Computed values

single germanium atom on the (110) face of rhodium by r²SCAN+rVV10 (remark: this method missed its lab check on barriers; the slab's magnetism may be an artefact) => hopping diffusion barrier in the easiest direction 0.300 eV, hopping diffusion barrier in the second easiest direction 1.192 eV, barrier for exchange with a surface atom 0.742 eV